Sr8V6O19 (space group C2) was studied in r²SCAN+U, where its shear modulus equals 80 GPa and its Young's modulus equals 203 GPa. Within r²SCAN, Fe2Se3 (space group Pmmn) is found to have a shear modulus of 9 GPa and a Young's modulus of 22 GPa. Within r²SCAN, ScWGe2 (space group Pnnm) is found to have a net moment of 0.0 μB/atom. Within r²SCAN+U, Sr2Co2O5 (space group Pnma) is found to have an energy of formation of -2.1 eV/atom. ScIn4N5 (space group F-43m) was studied in r²SCAN, where its volume equals 20 Å³/atom. LaBiSbO6 (space group P21/c) was studied in r²SCAN+rVV10, where its density equals 7.57 g/cm³, its energy above competing phases equals 3 meV/atom and its cohesive energy equals 5.11 eV/atom. Na8ZnMn2O3F8 (space group P3m1) was studied in r²SCAN+U, where its energy of formation equals -2.6 eV/atom. Within r²SCAN, the (110) surface of RuSb2O6 (space group P42/mnm) is found to have a surface energy of 0.5 J/m2. TlGeSe3 (space group P21/c) was studied in r²SCAN, where its calculated band gap equals 1.6 eV. Within r²SCAN, the (10-1) surface of VCrMn4Co6B6 (space group Pm) is found to have a surface energy of 3.2 J/m2. Within r²SCAN+U, V2AsO6 (space group Pc) is found to have a net moment of 0.0 μB/atom. Ca2PdWO6 (space group P21/c) was studied in r²SCAN, where its energy of formation equals -2.4 eV/atom. SrW4Ge (space group Pmm2) was studied in r²SCAN, where its density equals 12.07 g/cm³, its energy above competing phases equals 67 meV/atom, its cohesive energy equals 6.43 eV/atom and its states at Fermi level equals 0.45 per eV per atom. Zr3BN5 (space group P3) was studied in r²SCAN, where its net moment equals 0.0 μB/atom. a Zr6Ta2NbC2N7(0001) slab (space group P63mc) was studied in r²SCAN, where its surface energy equals 2.8 J/m2. Within r²SCAN+rVV10, Zn2OSe (space group P21) is found to have a volume of 17 Å³/atom.